{"formula": "a-InGaZnO4 obtained at a quenching rate of 270 K ps⁻¹", "case": "O atom (neighbours Ga at 1.83 Å (which has 4 O), In at 2.15 Å (6 O), In at 2.16 Å (5 O); 2.68 Å from the defect) at interstitial H (charge -1; as H on metal; nearest metals Zn at 1.7 Å, In at 1.9 Å, Zn at 2.6 Å, Ga at 2.8 Å and Ga at 3.0 Å)", "xc": "r²SCAN ΔSCF", "remark": "not checked against measurements; a learned potential made the glass; usually not the lowest form at this charge; without the cell's charged background, about 0.2 eV higher per unit of positive charge", "O 1s binding energy relative to the average for oxygen in the defect-free film [eV]": -0.50}